According to DFT (LDA), the tetragonal ordered Hf₀.₅Zr₀.₅C (110) surface [No. 123] (slab thickness = 9.4 Å) (remark: doubtful: it includes the strain energy of another functional's geometry) has a surface energy of 2.08 J/m².
According to DFT-PBEsol, the rhombohedral ordered Mg₀.₅Zn₀.₅Se (101̄0) surface [No. 166] (slab thickness = 5.5 Å) has a surface energy of 0.45 J/m².
According to DFT-PBEsol, the orthorhombic TiWAsP (010) surface [No. 44] (slab thickness = 8.3 Å) has a surface energy of 2.40 J/m².
According to DFT (LDA), the rock-salt lithium bromide (001) surface (slab thickness = 16.2 Å) has a surface energy of 0.21 J/m².
At the DFT-PBE level, the (111) surface of antifluorite K2PtCl6 [Fm-3m] (11.5 Å film) shows a surface energy of 0.06 J/m².
According to DFT-PBEsol, the (10-10) surface of AuCuIn2 [P-3m1] (10.9 Å film) has a surface energy of 0.83 J/m².
According to DFT-PBEsol, the (010) surface plane of orthorhombic In₂AlP₃ (indium aluminum phosphide) [No. 44] (slab thickness = 12.2 Å) has a surface energy of 0.72 J/m².
At the DFT-PBE level, the (11-20) surface of Ti [P6/mmm] (6.8 Å film) (remark: doubtful: it includes the strain energy of another functional's geometry) shows a surface energy of 2.11 J/m². As measured, Ti (phase not stated) has a mean surface energy of 1.69 J/m² (solid-vapor, at the melting point).
According to DFT (r2SCAN), the (0001) surface of beta-Si3N4 [P63/m] (7.3 Å film) (remark: doubtful: it includes the strain energy of another functional's geometry) has a surface energy of 3.01 J/m². When Si3N4 (phase not stated) is measured, the mean surface energy is 1.8 J/m² (clean powder).
According to DFT (r2SCAN), the trigonal AlBNP (112̄0) surface [No. 156] (slab thickness = 9.5 Å) has a surface energy of 1.38 J/m².
According to DFT (LDA), the w-aluminium nitride (101̄0) surface (slab thickness = 10.8 Å) has a surface energy of 2.49 J/m².
At the DFT-PBEsol level, the (112̄0) surface plane of rhombohedral HfNiSi₄ (hafnium nickel silicide) [No. 166] (slab thickness = 5.5 Å) shows a surface energy of 1.67 J/m².